Relaxed structures from a DFT study of Ti on Ga's site at the perfect basal screw dislocation in GaN (P63mc)

They can include metastable forms and reference structures, such as a clean host or a free molecule. Learned potentials proposed many of the starting structures, and made any amorphous part.

The defect in the dipole's cell (Ga287N288Ti, charge +1), relaxed in r2SCAN:
576
Lattice="16.6421 -15.5336 1.5917 16.5744 15.5336 -1.592 0 0 12.7345" pbc="T T T"
N 23.27 7.443 -0.686
Ga 10.366 8.081 -0.626
N 12.207 7.452 -0.474
Ga 21.432 8.094 -0.517
N 21.437 10.045 -0.494
Ga 12.213 10.664 -0.484
N 21.43 4.877 -0.409
Ga 12.22 5.5 -0.417
N 17.74 7.458 -0.408
Ga 15.9 8.091 -0.399
N 15.902 10.041 -0.4
Ga 17.742 10.68 -0.395
Ga 21.393 2.932 -0.255
N 15.906 4.865 -0.315
Ga 17.74 5.509 -0.326
N 17.737 12.631 -0.319
Ga 15.901 13.264 -0.293
N 12.204 2.264 -0.185
N 17.724 2.274 -0.142
Ga 15.89 2.915 -0.149
N 15.926 -0.319 0.133
Ga 17.75 0.328 0.104
N 21.431 -0.324 0.188
Ga 12.24 0.318 0.179
Ga 23.218 0.355 0.22
N 3.861 2.276 0.21
Ga 29.753 2.914 0.194
N 17.766 -2.904 0.319
Ga 15.926 -2.269 0.296
N 12.245 -2.918 0.389
Ga 21.452 -2.277 0.412
N 10.43 -0.323 0.377
N 25.997 2.227 0.366
Ga 10.413 -2.267 0.533
N 23.294 -2.894 0.623
Ga 7.61 2.905 0.562
N 7.613 4.856 0.612
Ga 26.049 5.49 0.632
N 10.403 -5.5 0.655
Ga 23.304 -4.856 0.652
N 27.012 -5.495 0.943
Ga 6.702 -4.846 0.939
Ga 24.202 8.087 0.885
N 6.692 -2.893 0.966
Ga 24.207 2.908 1.023
N 24.22 4.849 0.981
Ga 9.443 5.491 0.965
N 9.43 7.447 0.952
Ga 27.022 -2.291 1.06
N 20.503 7.462 1.09
Ga 13.137 8.085 1.125
N 13.14 10.037 1.112
Ga 20.507 10.681 1.114
N 28.851 -2.913 1.212
Ga 4.856 -2.269 1.177
N 9.393 2.25 1.243
N 13.148 4.861 1.198
Ga 20.499 5.516 1.184
N 14.977 7.454 1.193
Ga 18.662 8.096 1.177
N 18.666 10.045 1.188
Ga 14.981 10.672 1.194
N 27.022 -0.319 1.276
Ga 6.645 0.352 1.319
N 18.666 4.872 1.272
Ga 14.982 5.503 1.264
N 14.978 12.623 1.283
Ga 18.662 13.268 1.281
N 4.839 -0.319 1.393
Ga 28.868 0.319 1.436
N 20.47 2.275 1.379
Ga 13.135 2.913 1.397
Ga 18.641 2.923 1.428
N 32.537 -0.319 1.463
Ga 1.153 0.328 1.485
N 14.969 2.271 1.458
N 15.004 -13.266 1.728
N 18.68 -0.318 1.723
Ga 14.998 0.322 1.707
Ga 20.494 0.34 1.73
Ga 18.681 -12.612 1.755
N 13.175 -0.322 1.786
N 28.823 2.259 1.781
Ga 4.795 2.927 1.842
N 18.696 -10.661 1.914
Ga 15.016 -10.03 1.924
N 15.007 -2.91 1.904
Ga 18.685 -2.269 1.904
Ga 27.007 2.907 1.93
N 13.178 -10.677 1.991
Ga 20.534 -10.021 2
N 15.006 -8.082 1.994
Ga 18.692 -7.44 2.008
N 18.695 -5.489 1.998
Ga 15.007 -4.859 1.993
N 20.526 -2.903 2.006
Ga 13.168 -2.271 1.954
N 24.298 -0.318 2.013
Ga 9.445 0.321 1.96
N 6.59 2.245 2.026
N 20.532 -8.071 2.095
Ga 13.167 -7.448 2.062
N 13.169 -5.501 2.076
Ga 20.533 -4.858 2.069
N 9.465 -8.097 2.238
N 9.463 -2.906 2.166
Ga 24.228 -2.283 2.227
N 26.991 4.833 2.188
Ga 6.663 5.49 2.194
Ga 24.234 -7.451 2.301
N 24.24 -5.49 2.269
Ga 9.472 -4.854 2.259
N 7.635 -5.494 2.509
Ga 26.077 -4.867 2.522
Ga 7.641 -2.254 2.547
N 23.271 7.44 2.498
N 26.063 -2.901 2.613
N 10.388 4.854 2.597
Ga 23.271 5.491 2.583
Ga 10.366 8.081 2.558
N 12.207 7.453 2.71
Ga 21.432 8.094 2.667
N 21.438 10.044 2.69
Ga 12.216 10.661 2.7
N 3.924 -2.901 2.768
Ga 29.789 -2.277 2.829
N 7.688 -0.311 2.759
N 23.2 2.251 2.755
Ga 10.378 2.909 2.832
N 21.431 4.877 2.775
Ga 12.22 5.5 2.767
N 17.74 7.458 2.776
Ga 15.9 8.09 2.785
N 15.903 10.041 2.784
Ga 17.743 10.68 2.789
Ti 26.015 0.309 2.863
Ga 21.393 2.933 2.931
N 15.906 4.865 2.869
Ga 17.74 5.509 2.858
N 17.738 12.63 2.864
Ga 15.902 13.264 2.891
N 29.793 -0.326 3.006
Ga 3.904 0.34 3.034
N 12.204 2.264 2.998
N 17.725 2.274 3.043
Ga 15.89 2.915 3.035
N 2.079 -0.316 3.051
Ga 31.622 0.322 3.074
N 17.757 -13.26 3.325
Ga 15.929 -12.618 3.335
N 15.926 -0.318 3.317
Ga 17.751 0.328 3.29
N 21.439 -0.324 3.371
Ga 12.239 0.318 3.363
Ga 23.214 0.365 3.43
N 3.861 2.276 3.394
Ga 29.752 2.916 3.385
N 15.936 -10.67 3.502
Ga 17.774 -10.025 3.512
N 17.766 -2.904 3.504
Ga 15.926 -2.268 3.481
N 26.023 2.19 3.541
N 21.462 -10.655 3.593
Ga 12.255 -10.035 3.607
N 17.769 -8.076 3.594
Ga 15.93 -7.442 3.585
N 15.931 -5.493 3.586
Ga 17.769 -4.855 3.581
N 12.245 -2.918 3.572
Ga 21.451 -2.279 3.598
N 10.429 -0.323 3.561
N 12.237 -8.089 3.662
Ga 21.463 -7.444 3.701
N 21.467 -5.488 3.679
Ga 12.243 -4.864 3.673
Ga 10.412 -2.267 3.716
Ga 7.61 2.905 3.746
Ga 10.399 -7.447 3.814
N 10.403 -5.5 3.838
Ga 23.303 -4.856 3.841
N 23.292 -2.893 3.812
N 7.613 4.856 3.796
Ga 26.052 5.495 3.818
N 23.301 -8.087 3.872
N 27.014 -5.494 4.126
Ga 6.702 -4.846 4.122
N 6.692 -2.893 4.149
Ga 9.443 5.49 4.149
N 9.431 7.446 4.136
Ga 24.202 8.089 4.068
Ga 27.032 -2.3 4.247
Ga 24.191 2.907 4.24
N 24.226 4.843 4.166
N 20.503 7.461 4.274
Ga 13.137 8.084 4.31
N 13.14 10.035 4.297
Ga 20.507 10.681 4.298
N 28.859 -2.918 4.393
Ga 4.856 -2.269 4.36
N 27.057 -0.331 4.393
N 9.393 2.25 4.426
N 13.148 4.861 4.382
Ga 14.982 5.502 4.447
Ga 20.5 5.516 4.369
N 14.977 7.453 4.377
Ga 18.662 8.096 4.361
N 18.666 10.045 4.371
Ga 14.98 10.672 4.378
Ga 6.645 0.352 4.503
N 18.666 4.871 4.455
N 14.978 12.623 4.467
Ga 18.662 13.267 4.465
N 4.839 -0.319 4.577
N 32.541 -0.32 4.648
Ga 28.882 0.321 4.614
N 14.969 2.271 4.642
N 20.471 2.273 4.562
Ga 13.135 2.913 4.58
Ga 18.643 2.922 4.612
Ga 1.155 0.328 4.669
N 15.003 -13.265 4.914
Ga 18.681 -12.611 4.939
N 18.686 -0.317 4.907
Ga 14.998 0.322 4.891
Ga 20.503 0.339 4.92
N 13.175 -0.322 4.97
N 28.806 2.259 4.965
Ga 4.795 2.927 5.026
N 18.697 -10.661 5.098
Ga 15.017 -10.029 5.107
N 15.007 -2.91 5.088
Ga 13.169 -2.271 5.138
Ga 18.686 -2.269 5.088
Ga 9.445 0.321 5.144
N 13.179 -10.676 5.175
Ga 20.534 -10.021 5.184
N 15.006 -8.082 5.177
Ga 13.167 -7.446 5.245
Ga 18.692 -7.439 5.192
N 18.695 -5.489 5.181
Ga 15.007 -4.858 5.176
N 20.527 -2.902 5.191
N 24.339 -0.302 5.156
N 6.59 2.244 5.21
Ga 26.993 2.926 5.151
N 20.533 -8.071 5.279
N 13.169 -5.5 5.259
Ga 20.534 -4.857 5.254
N 9.463 -2.905 5.35
N 9.465 -8.093 5.419
Ga 9.472 -4.854 5.443
Ga 24.254 -2.261 5.406
N 26.996 4.854 5.368
Ga 6.663 5.49 5.377
Ga 24.235 -7.45 5.485
N 24.243 -5.49 5.452
N 7.635 -5.493 5.692
Ga 26.081 -4.863 5.707
Ga 7.641 -2.254 5.731
N 23.271 7.442 5.68
Ga 10.367 8.082 5.742
N 26.075 -2.902 5.797
N 10.388 4.853 5.781
Ga 23.271 5.494 5.771
N 7.688 -0.311 5.943
N 23.202 2.24 5.931
N 12.207 7.452 5.894
Ga 21.432 8.094 5.851
N 21.438 10.044 5.873
Ga 12.214 10.664 5.884
N 3.924 -2.902 5.952
Ga 29.787 -2.277 6.016
Ga 26.068 0.327 6.038
Ga 10.377 2.909 6.016
N 21.432 4.874 5.958
Ga 12.22 5.5 5.95
Ga 17.74 5.509 6.042
N 17.74 7.458 5.959
Ga 15.9 8.09 5.969
N 15.903 10.041 5.968
Ga 17.742 10.68 5.972
N 17.737 12.63 6.048
Ga 21.396 2.927 6.116
N 15.906 4.865 6.052
Ga 15.901 13.264 6.076
N 2.079 -0.316 6.236
N 29.792 -0.326 6.187
Ga 3.904 0.34 6.218
N 12.204 2.264 6.182
N 17.725 2.273 6.226
Ga 15.891 2.915 6.219
Ga 31.62 0.321 6.258
N 17.758 -13.259 6.509
Ga 15.93 -12.617 6.52
N 15.928 -0.318 6.5
Ga 12.239 0.318 6.546
Ga 17.754 0.328 6.473
N 21.46 -0.32 6.551
Ga 23.263 0.347 6.608
N 3.861 2.276 6.578
Ga 29.748 2.914 6.571
N 15.937 -10.669 6.686
Ga 17.774 -10.025 6.695
N 17.767 -2.904 6.688
Ga 15.926 -2.268 6.664
N 10.429 -0.323 6.745
N 26.002 2.246 6.718
N 21.463 -10.655 6.777
Ga 12.258 -10.028 6.791
N 12.239 -8.084 6.845
N 17.769 -8.075 6.777
Ga 15.93 -7.442 6.769
N 15.931 -5.493 6.77
Ga 17.769 -4.855 6.764
N 12.245 -2.918 6.756
Ga 21.462 -2.275 6.779
Ga 21.464 -7.442 6.885
N 21.47 -5.487 6.862
Ga 12.243 -4.864 6.856
Ga 10.412 -2.267 6.9
Ga 7.61 2.905 6.93
Ga 10.399 -7.447 6.998
N 10.403 -5.499 7.021
Ga 23.308 -4.849 7.021
N 23.303 -2.887 6.987
N 7.613 4.856 6.979
Ga 26.05 5.496 7.004
N 23.302 -8.087 7.055
N 27.014 -5.496 7.31
Ga 6.702 -4.845 7.306
N 6.691 -2.892 7.333
N 24.221 4.85 7.35
Ga 9.443 5.49 7.333
N 9.431 7.446 7.319
Ga 24.202 8.089 7.252
Ga 27.029 -2.276 7.435
Ga 24.212 2.906 7.404
Ga 4.856 -2.269 7.544
N 20.503 7.461 7.457
Ga 13.137 8.084 7.493
Ga 18.662 8.096 7.544
N 13.14 10.035 7.481
Ga 20.506 10.681 7.482
N 28.858 -2.92 7.577
N 27.05 -0.328 7.597
N 9.393 2.25 7.61
N 13.147 4.861 7.566
N 18.666 4.871 7.639
Ga 14.982 5.502 7.631
Ga 20.5 5.515 7.552
N 14.977 7.453 7.561
N 18.666 10.045 7.555
Ga 14.979 10.673 7.562
Ga 18.661 13.268 7.649
Ga 6.645 0.352 7.687
N 20.471 2.272 7.744
N 14.977 12.623 7.651
N 4.838 -0.318 7.761
N 32.539 -0.32 7.832
Ga 28.862 0.317 7.794
N 14.968 2.271 7.825
Ga 13.135 2.913 7.764
Ga 18.643 2.921 7.795
Ga 1.153 0.328 7.853
N 15.001 -13.265 8.095
Ga 18.682 -12.611 8.123
N 18.69 -0.317 8.088
Ga 14.998 0.322 8.074
Ga 20.511 0.337 8.096
N 28.812 2.26 8.15
N 13.175 -0.322 8.153
Ga 4.795 2.927 8.209
N 18.697 -10.661 8.281
Ga 15.017 -10.03 8.291
N 15.007 -2.909 8.272
Ga 13.169 -2.271 8.321
Ga 18.69 -2.268 8.27
Ga 9.445 0.321 8.327
Ga 26.99 2.91 8.321
N 13.179 -10.676 8.358
Ga 20.534 -10.021 8.367
N 15.007 -8.081 8.361
Ga 13.168 -7.445 8.431
Ga 18.693 -7.439 8.376
N 13.17 -5.499 8.443
N 18.697 -5.488 8.364
Ga 15.007 -4.858 8.36
Ga 20.536 -4.856 8.436
N 20.531 -2.901 8.372
N 24.307 -0.312 8.366
N 6.59 2.244 8.394
N 20.533 -8.071 8.462
N 9.463 -2.905 8.533
N 9.464 -8.091 8.604
N 24.243 -5.49 8.634
Ga 9.472 -4.854 8.627
Ga 24.25 -2.259 8.593
N 26.995 4.848 8.552
Ga 6.663 5.49 8.561
Ga 24.235 -7.449 8.668
N 7.634 -5.493 8.876
Ga 26.081 -4.86 8.889
Ga 7.641 -2.254 8.915
N 23.27 7.443 8.864
Ga 10.366 8.082 8.925
N 26.073 -2.904 8.983
N 10.388 4.853 8.965
Ga 23.269 5.494 8.952
Ga 21.432 8.094 9.034
N 3.923 -2.901 9.136
N 7.688 -0.311 9.126
N 23.197 2.245 9.11
N 21.43 4.876 9.142
Ga 12.22 5.5 9.134
N 12.207 7.452 9.077
N 17.74 7.458 9.143
N 21.437 10.045 9.057
Ga 12.213 10.665 9.067
Ga 29.784 -2.276 9.197
Ga 26.057 0.316 9.197
Ga 10.378 2.909 9.2
N 15.906 4.865 9.236
Ga 17.74 5.509 9.225
Ga 15.9 8.09 9.152
N 15.902 10.041 9.152
Ga 17.741 10.68 9.156
N 17.736 12.631 9.232
Ga 21.397 2.929 9.297
Ga 15.899 13.264 9.259
N 2.077 -0.316 9.42
N 29.786 -0.326 9.37
Ga 3.903 0.34 9.402
Ga 31.614 0.321 9.441
N 12.204 2.264 9.365
N 17.724 2.273 9.408
Ga 15.891 2.915 9.402
N 17.757 -13.259 9.692
Ga 15.929 -12.618 9.703
N 15.928 -0.318 9.683
N 21.447 -0.321 9.741
Ga 12.239 0.318 9.73
Ga 17.754 0.327 9.653
Ga 15.927 -2.268 9.847
Ga 23.244 0.354 9.788
N 3.861 2.276 9.761
Ga 29.747 2.913 9.751
N 15.937 -10.67 9.87
Ga 17.774 -10.025 9.879
Ga 17.769 -4.855 9.947
N 12.245 -2.918 9.94
N 17.767 -2.904 9.869
N 10.429 -0.323 9.928
N 25.999 2.241 9.906
N 21.463 -10.655 9.961
Ga 12.254 -10.032 9.974
N 12.239 -8.085 10.029
N 17.77 -8.076 9.96
Ga 15.93 -7.442 9.953
N 15.932 -5.493 9.953
N 21.469 -5.488 10.045
Ga 12.243 -4.864 10.04
Ga 21.459 -2.274 9.964
Ga 21.464 -7.443 10.068
Ga 10.412 -2.267 10.084
Ga 7.61 2.905 10.113
N 23.302 -8.087 10.239
Ga 10.399 -7.448 10.182
N 10.403 -5.499 10.205
Ga 23.306 -4.851 10.203
N 23.299 -2.891 10.174
N 7.613 4.856 10.163
Ga 26.051 5.491 10.185
Ga 24.202 8.088 10.435
N 27.013 -5.496 10.494
Ga 6.701 -4.846 10.49
N 6.691 -2.892 10.517
N 24.22 4.851 10.533
Ga 9.443 5.49 10.516
N 9.431 7.446 10.503
Ga 27.025 -2.275 10.615
Ga 24.214 2.907 10.574
N 20.502 7.462 10.641
Ga 4.856 -2.269 10.728
N 13.147 4.861 10.749
Ga 20.499 5.516 10.735
N 14.976 7.454 10.744
Ga 13.136 8.085 10.676
Ga 18.662 8.096 10.728
N 13.139 10.037 10.665
N 18.666 10.045 10.738
Ga 14.979 10.673 10.745
Ga 20.507 10.681 10.665
N 28.855 -2.919 10.761
N 27.042 -0.327 10.786
N 9.393 2.25 10.794
N 18.665 4.872 10.822
Ga 14.982 5.503 10.814
N 14.974 12.625 10.835
Ga 18.661 13.268 10.831
N 4.839 -0.318 10.944
Ga 6.645 0.352 10.87
N 20.468 2.274 10.928
Ga 13.135 2.913 10.947
N 32.534 -0.319 11.017
Ga 1.15 0.328 11.037
Ga 28.855 0.317 10.974
N 14.969 2.271 11.008
Ga 18.641 2.923 10.978
N 15.002 -13.265 11.279
Ga 18.681 -12.612 11.306
N 13.175 -0.323 11.337
N 18.681 -0.318 11.272
Ga 14.998 0.322 11.257
Ga 20.497 0.339 11.278
N 28.812 2.259 11.334
Ga 4.795 2.927 11.393
N 13.178 -10.676 11.542
N 18.696 -10.661 11.465
Ga 15.016 -10.03 11.475
N 15.006 -8.082 11.545
N 18.695 -5.489 11.548
Ga 15.007 -4.859 11.543
N 15.007 -2.91 11.455
Ga 13.169 -2.271 11.504
Ga 18.687 -2.269 11.453
Ga 9.445 0.321 11.511
Ga 26.989 2.903 11.496
Ga 20.534 -10.021 11.551
N 20.533 -8.071 11.645
Ga 13.167 -7.447 11.614
Ga 18.692 -7.44 11.559
N 13.17 -5.5 11.627
Ga 20.534 -4.858 11.619
N 20.528 -2.903 11.555
N 24.302 -0.319 11.564
N 6.59 2.245 11.577
N 9.463 -2.906 11.717
N 26.993 4.841 11.738
Ga 6.663 5.49 11.744
N 9.465 -8.094 11.788
N 24.242 -5.49 11.818
Ga 9.472 -4.854 11.81
Ga 24.245 -2.264 11.776
Ga 24.235 -7.45 11.851
N 7.635 -5.493 12.06
Ga 26.08 -4.863 12.071
Ga 7.641 -2.254 12.098
N 10.388 4.854 12.148
Ga 23.269 5.494 12.133
N 26.07 -2.903 12.167
N 3.923 -2.901 12.319
N 7.688 -0.311 12.31
N 23.193 2.243 12.294
Ga 29.782 -2.276 12.378
Ga 26.042 0.315 12.366
Ga 10.378 2.909 12.383
N 2.078 -0.316 12.602
N 29.774 -0.324 12.56
Ga 3.903 0.34 12.585
Ga 31.611 0.321 12.625
N 17.758 -13.26 12.876
Ga 15.93 -12.619 12.885
N 15.936 -10.67 13.053
N 21.462 -10.655 13.144
Ga 17.774 -10.025 13.062
N 17.769 -8.076 13.144
Ga 15.929 -7.442 13.136
N 15.931 -5.493 13.137
Ga 17.769 -4.855 13.131
Ga 12.252 -10.034 13.157
N 12.238 -8.087 13.213
N 21.467 -5.489 13.229
Ga 12.243 -4.864 13.224
Ga 21.463 -7.444 13.252
N 23.301 -8.087 13.422
Ga 10.399 -7.449 13.365
